Computed values

BaScAuSe<sub>3</sub> (P2<sub>1</sub>/m, No. 11)
functional: PET-MAD-S 1.6 (machine-learned potential)
formation energy: -1.64 eV per atom